Within r²SCAN, glassy Co69P24Mo7 (remark: a learned potential made the glass) is found to have a phonon heat capacity C_v(100 K) in the harmonic approximation of 0.222 kJ/(kg K), a phonon heat capacity C_v(150 K) in the harmonic approximation of 0.309 kJ/(kg K), a phonon heat capacity C_v(200 K) in the harmonic approximation of 0.359 kJ/(kg K), a phonon heat capacity C_v(250 K) in the harmonic approximation of 0.388 kJ/(kg K), a phonon heat capacity C_v(300 K) in the harmonic approximation of 0.406 kJ/(kg K) and a phonon heat capacity C_v(400 K) in the harmonic approximation of 0.426 kJ/(kg K).
glassy Fe65Si35 was studied in r²SCAN (remark: a learned potential made the glass), where its phonon heat capacity C_v(500 K) in the harmonic approximation equals 0.517 kJ/(kg K) and its phonon heat capacity C_v(600 K) in the harmonic approximation equals 0.524 kJ/(kg K).
Within r²SCAN+rVV10, 76.3SiO2-20.6MgO-3.1P2O5 glass (mol%) (remark: a learned potential made the glass; the cells have voids) is found to have a phonon heat capacity C_v(500 K) in the harmonic approximation of 0.986 kJ/(kg K) and a phonon heat capacity C_v(600 K) in the harmonic approximation of 1.05 kJ/(kg K).
Si0.94B0.06O1.09N0.587 glass was studied in r²SCAN+rVV10 (remark: a learned potential made the glass; the cells have voids), where its phonon heat capacity C_v(500 K) in the harmonic approximation equals 0.976 kJ/(kg K) and its phonon heat capacity C_v(600 K) in the harmonic approximation equals 1.05 kJ/(kg K).
glassy Ca70Mg20La10 was studied in r²SCAN (remark: a learned potential made the glass), where its phonon heat capacity C_v(100 K) in the harmonic approximation equals 0.416 kJ/(kg K), its phonon heat capacity C_v(150 K) in the harmonic approximation equals 0.474 kJ/(kg K), its phonon heat capacity C_v(200 K) in the harmonic approximation equals 0.498 kJ/(kg K), its phonon heat capacity C_v(250 K) in the harmonic approximation equals 0.509 kJ/(kg K), its phonon heat capacity C_v(300 K) in the harmonic approximation equals 0.516 kJ/(kg K) and its phonon heat capacity C_v(400 K) in the harmonic approximation equals 0.523 kJ/(kg K).
Within r²SCAN+rVV10, amorphous In92Mg8 oxide (remark: a learned potential made the glass) is found to have a phonon heat capacity C_v(100 K) in the harmonic approximation of 0.167 kJ/(kg K), a phonon heat capacity C_v(150 K) in the harmonic approximation of 0.244 kJ/(kg K), a phonon heat capacity C_v(200 K) in the harmonic approximation of 0.302 kJ/(kg K), a phonon heat capacity C_v(250 K) in the harmonic approximation of 0.344 kJ/(kg K), a phonon heat capacity C_v(300 K) in the harmonic approximation of 0.373 kJ/(kg K) and a phonon heat capacity C_v(400 K) in the harmonic approximation of 0.409 kJ/(kg K).
amorphous Ge60Ta40 oxide was studied in r²SCAN+rVV10 (remark: a learned potential made the glass), where its phonon heat capacity C_v(500 K) in the harmonic approximation equals 0.457 kJ/(kg K) and its phonon heat capacity C_v(600 K) in the harmonic approximation equals 0.476 kJ/(kg K).
Within r²SCAN+rVV10, 54.7ZnO-33.5SiO2-11.7In2O3 glass (mol%) (remark: a learned potential made the glass) is found to have a phonon heat capacity C_v(100 K) in the harmonic approximation of 0.223 kJ/(kg K), a phonon heat capacity C_v(150 K) in the harmonic approximation of 0.320 kJ/(kg K), a phonon heat capacity C_v(200 K) in the harmonic approximation of 0.395 kJ/(kg K), a phonon heat capacity C_v(250 K) in the harmonic approximation of 0.453 kJ/(kg K), a phonon heat capacity C_v(300 K) in the harmonic approximation of 0.497 kJ/(kg K) and a phonon heat capacity C_v(400 K) in the harmonic approximation of 0.558 kJ/(kg K).
glassy Fe67Co18Nb8P7 was studied in r²SCAN (remark: a learned potential made the glass), where its phonon heat capacity C_v(100 K) in the harmonic approximation equals 0.234 kJ/(kg K), its phonon heat capacity C_v(150 K) in the harmonic approximation equals 0.316 kJ/(kg K), its phonon heat capacity C_v(200 K) in the harmonic approximation equals 0.358 kJ/(kg K), its phonon heat capacity C_v(250 K) in the harmonic approximation equals 0.382 kJ/(kg K), its phonon heat capacity C_v(300 K) in the harmonic approximation equals 0.396 kJ/(kg K) and its phonon heat capacity C_v(400 K) in the harmonic approximation equals 0.411 kJ/(kg K).
amorphous Hf58Si24La18 oxide was studied in r²SCAN+rVV10 (remark: a learned potential made the glass), where its phonon heat capacity C_v(100 K) in the harmonic approximation equals 0.138 kJ/(kg K), its phonon heat capacity C_v(150 K) in the harmonic approximation equals 0.202 kJ/(kg K), its phonon heat capacity C_v(200 K) in the harmonic approximation equals 0.252 kJ/(kg K), its phonon heat capacity C_v(250 K) in the harmonic approximation equals 0.290 kJ/(kg K), its phonon heat capacity C_v(300 K) in the harmonic approximation equals 0.319 kJ/(kg K) and its phonon heat capacity C_v(400 K) in the harmonic approximation equals 0.358 kJ/(kg K).
38.3Al2O3-35.5BaO-22.7SiO2-3.5B2O3 glass (mol%) was studied in r²SCAN+rVV10 (remark: a learned potential made the glass), where its phonon heat capacity C_v(100 K) in the harmonic approximation equals 0.220 kJ/(kg K), its phonon heat capacity C_v(150 K) in the harmonic approximation equals 0.323 kJ/(kg K), its phonon heat capacity C_v(200 K) in the harmonic approximation equals 0.408 kJ/(kg K), its phonon heat capacity C_v(250 K) in the harmonic approximation equals 0.477 kJ/(kg K), its phonon heat capacity C_v(300 K) in the harmonic approximation equals 0.533 kJ/(kg K) and its phonon heat capacity C_v(400 K) in the harmonic approximation equals 0.613 kJ/(kg K).
As11Ge11Se62Te16 glass was studied in r²SCAN+rVV10 (remark: a learned potential made the glass), where its phonon heat capacity C_v(500 K) in the harmonic approximation equals 0.286 kJ/(kg K) and its phonon heat capacity C_v(600 K) in the harmonic approximation equals 0.288 kJ/(kg K).
B59N14H27 glass (ρ = 2.428 g/cm³) was studied in r²SCAN+rVV10 (remark: a learned potential made the glass; the glass is under strong stress; the alloy has partly unmixed), where its phonon heat capacity C_v(500 K) in the harmonic approximation equals 1.73 kJ/(kg K) and its phonon heat capacity C_v(600 K) in the harmonic approximation equals 1.95 kJ/(kg K).
amorphous Zr52Hf25La23 oxide was studied in r²SCAN+rVV10 (remark: a learned potential made the glass), where its phonon heat capacity C_v(100 K) in the harmonic approximation equals 0.154 kJ/(kg K), its phonon heat capacity C_v(150 K) in the harmonic approximation equals 0.231 kJ/(kg K), its phonon heat capacity C_v(200 K) in the harmonic approximation equals 0.290 kJ/(kg K), its phonon heat capacity C_v(250 K) in the harmonic approximation equals 0.333 kJ/(kg K), its phonon heat capacity C_v(300 K) in the harmonic approximation equals 0.363 kJ/(kg K) and its phonon heat capacity C_v(400 K) in the harmonic approximation equals 0.401 kJ/(kg K).
Within r²SCAN+rVV10, amorphous Sb28Te72 (remark: a learned potential made the glass) is found to have a phonon heat capacity C_v(100 K) in the harmonic approximation of 0.169 kJ/(kg K), a phonon heat capacity C_v(150 K) in the harmonic approximation of 0.184 kJ/(kg K), a phonon heat capacity C_v(200 K) in the harmonic approximation of 0.190 kJ/(kg K), a phonon heat capacity C_v(250 K) in the harmonic approximation of 0.192 kJ/(kg K), a phonon heat capacity C_v(300 K) in the harmonic approximation of 0.194 kJ/(kg K) and a phonon heat capacity C_v(400 K) in the harmonic approximation of 0.196 kJ/(kg K).
68.9SiO2-9.3Al2O3-10.9CaO-10.9GeO2 glass (mol%) was studied in r²SCAN+rVV10 (remark: a learned potential made the glass), where its phonon heat capacity C_v(500 K) in the harmonic approximation equals 0.903 kJ/(kg K) and its phonon heat capacity C_v(600 K) in the harmonic approximation equals 0.957 kJ/(kg K).
Within r²SCAN+rVV10, Si36C43H21 glass (ρ = 2.476 g/cm³) (remark: a learned potential made the glass) is found to have a phonon heat capacity C_v(100 K) in the harmonic approximation of 0.167 kJ/(kg K), a phonon heat capacity C_v(150 K) in the harmonic approximation of 0.341 kJ/(kg K), a phonon heat capacity C_v(200 K) in the harmonic approximation of 0.514 kJ/(kg K), a phonon heat capacity C_v(250 K) in the harmonic approximation of 0.671 kJ/(kg K), a phonon heat capacity C_v(300 K) in the harmonic approximation of 0.806 kJ/(kg K) and a phonon heat capacity C_v(400 K) in the harmonic approximation of 1.01 kJ/(kg K).
As7Ge7S43Te43 glass was studied in r²SCAN+rVV10 (remark: a learned potential made the glass), where its phonon heat capacity C_v(100 K) in the harmonic approximation equals 0.211 kJ/(kg K), its phonon heat capacity C_v(150 K) in the harmonic approximation equals 0.251 kJ/(kg K), its phonon heat capacity C_v(200 K) in the harmonic approximation equals 0.273 kJ/(kg K), its phonon heat capacity C_v(250 K) in the harmonic approximation equals 0.286 kJ/(kg K), its phonon heat capacity C_v(300 K) in the harmonic approximation equals 0.294 kJ/(kg K) and its phonon heat capacity C_v(400 K) in the harmonic approximation equals 0.303 kJ/(kg K).
Within r²SCAN+rVV10, amorphous Zr95Sr5 oxide (remark: a learned potential made the glass) is found to have a phonon heat capacity C_v(500 K) in the harmonic approximation of 0.540 kJ/(kg K) and a phonon heat capacity C_v(600 K) in the harmonic approximation of 0.557 kJ/(kg K).
amorphous Sn42Ga29In15Zn14 oxide was studied in r²SCAN+rVV10 (remark: a learned potential made the glass), where its phonon heat capacity C_v(100 K) in the harmonic approximation equals 0.173 kJ/(kg K), its phonon heat capacity C_v(150 K) in the harmonic approximation equals 0.257 kJ/(kg K), its phonon heat capacity C_v(200 K) in the harmonic approximation equals 0.323 kJ/(kg K), its phonon heat capacity C_v(250 K) in the harmonic approximation equals 0.372 kJ/(kg K), its phonon heat capacity C_v(300 K) in the harmonic approximation equals 0.408 kJ/(kg K) and its phonon heat capacity C_v(400 K) in the harmonic approximation equals 0.454 kJ/(kg K).
Within r²SCAN+rVV10, 41.8Al2O3-58.2GeO2 glass (mol%) (remark: a learned potential made the glass) is found to have a phonon heat capacity C_v(100 K) in the harmonic approximation of 0.213 kJ/(kg K), a phonon heat capacity C_v(150 K) in the harmonic approximation of 0.345 kJ/(kg K), a phonon heat capacity C_v(200 K) in the harmonic approximation of 0.457 kJ/(kg K), a phonon heat capacity C_v(250 K) in the harmonic approximation of 0.548 kJ/(kg K), a phonon heat capacity C_v(300 K) in the harmonic approximation of 0.619 kJ/(kg K) and a phonon heat capacity C_v(400 K) in the harmonic approximation of 0.719 kJ/(kg K).
As26Se74 glass was studied in r²SCAN+rVV10 (remark: a learned potential made the glass), where its phonon heat capacity C_v(100 K) in the harmonic approximation equals 0.228 kJ/(kg K), its phonon heat capacity C_v(150 K) in the harmonic approximation equals 0.268 kJ/(kg K), its phonon heat capacity C_v(200 K) in the harmonic approximation equals 0.288 kJ/(kg K), its phonon heat capacity C_v(250 K) in the harmonic approximation equals 0.299 kJ/(kg K), its phonon heat capacity C_v(300 K) in the harmonic approximation equals 0.305 kJ/(kg K) and its phonon heat capacity C_v(400 K) in the harmonic approximation equals 0.311 kJ/(kg K).
Si73C14H13 glass (ρ = 2.281 g/cm³) was studied in r²SCAN+rVV10 (remark: a learned potential made the glass), where its phonon heat capacity C_v(500 K) in the harmonic approximation equals 0.941 kJ/(kg K) and its phonon heat capacity C_v(600 K) in the harmonic approximation equals 0.981 kJ/(kg K).
Within r²SCAN+rVV10, amorphous Si75C17O8 at 2.451 g/cm³ (remark: a learned potential made the glass) is found to have a phonon heat capacity C_v(100 K) in the harmonic approximation of 0.260 kJ/(kg K), a phonon heat capacity C_v(150 K) in the harmonic approximation of 0.432 kJ/(kg K), a phonon heat capacity C_v(200 K) in the harmonic approximation of 0.566 kJ/(kg K), a phonon heat capacity C_v(250 K) in the harmonic approximation of 0.666 kJ/(kg K), a phonon heat capacity C_v(300 K) in the harmonic approximation of 0.741 kJ/(kg K) and a phonon heat capacity C_v(400 K) in the harmonic approximation of 0.838 kJ/(kg K).